Computed values

[DFT (r2SCAN)] Cl substituting for Si at the coincidence NiSi₂–TiN interface (Si-terminated NiSi₂(111), N-terminated TiN(111)), areal solute density 1/0.88 nm⁻², commensurate 7:12 surface cells, θ = 10.9°, ε(TiN) = -2.8%, -2.8% (remark: not checked against measurements; an idealized interface, with no sites tried inside the TiN; the fracture surfaces are metastable; a lower, rearranged form isn't counted; the conductor would break within itself first): energy to move a solute from a substitutional site in bulk NiSi₂ to the NiSi₂ fracture surface (negative if bound) = -5.07 eV
[DFT (r2SCAN)] Sb (Si site) at the Si-term. NiSi₂(111)/Si-term. 3C-SiC(111) coincidence interface, areal solute density 1/1.13 nm⁻², commensurate 9:13 surface cells, θ = 13.9°, ε(SiC) = 2.9%, 2.9% (remark: not checked against measurements; an idealized interface, with no sites tried inside the SiC; the conductor would break within itself first): energy to move a solute from a substitutional site in bulk NiSi₂ to the NiSi₂ fracture surface (negative if bound) = -2.58 eV